Computed values

bare Mo(110), surface Mo atom (bonded to 10 Mo, and to Hf of the adsorbate; 0.1 Å below the adsorbate-free surface's top heavy atom) beside intact adsorbed Hf(OEt)4, coverage 0.65 per nm²
functional: PBEsol ΔSCF on r²SCAN+rVV10 geometries
remark: its lab check passed, but had no case like this
Mo 3d5/2 binding energy (referenced to the Fermi level, calibrated to one measured line): 227.40 eV
ΔBE(Mo 3d5/2) vs. the substrate peak: -0.50 eV